Compound, Space group, System, Theory, Remark, Result
Ta₃NbAs₄Se₄, "Pm, no. 6", -, HSE03, -, atomic volume 19.1 Å³/atom
L12 Au3Ni, Pm-3m, -, DFT-PBEsol, doubtful, density of states N(E) averaged over approximately EF ± 0.2 eV 0.698 states/eV per atom; ⟨vF⟩ 4.694 10⁵ m/s
Sn2ZrS4Se2, P3m1, -, optPBE-vdW, -, hole effective mass mh* harmonically averaged over directions 0.336 m_0
MnNb intermetallic, "Pm3̄m, no. 221", -, DFT-PBEsol, without LO-TO splitting, highest-frequency Γ mode without LO–TO splitting 235 cm⁻¹
LiZnSb, F-43m, -, DFT-HSE06, -, computed bandgap energy 1.40 eV
Mg₂SeTe, "R3m, no. 160", (0001) in-plane biaxial strain of -2.4%, DFT-r2SCAN, -, lattice parameter along the a axis 4.274 angstrom; c 21.91 angstrom; theoretical density 3.667 g/cm3; mean nearest-neighbour (NN) spacing 2.613 angstrom; smallest first-neighbour distance of tellurium 2.720 angstrom; largest Te–ligand distance in the first coordination shell 2.782 angstrom
Ti₂WAl₃ intermetallic, "P3̄m1, no. 164", -, mBEEF, -, computed bandgap energy 0.00 eV
PtN₂O₂, "R3̄m, no. 166", (0001) in-plane biaxial strain of +1.5%, MACE-MPA-0+D3(BJ) (machine-learned potential), -, energy difference ΔE with respect to the unstrained lattice 4.999 meV per atom; ⟨σ∥⟩ (tension positive) 3.462 GPa
TeSe₂, "C2, no. 5", (010) in-plane biaxial strain of -0.75%, rev-vdW-DF2, -, energy difference ΔE with respect to the unstrained lattice 0.667 meV per atom; ⟨σ∥⟩ (tension positive) -0.504 GPa
vanadium gallium oxide VGaO₃, "R3̄, no. 148", cell parameters taken from VAlO₃, DFT-r2SCAN, -, total magnetic moment per atom 0.40 μB/atom
PbMg4Te2Se3, Cm, -, HSEsol+SOC, -, computed bandgap energy 2.24 eV
magnesium aluminum sulfide MgAl₂S₄, "P4̄2m, no. 111", -, DFT-r2SCAN, -, static dielectric constant ε0 6.9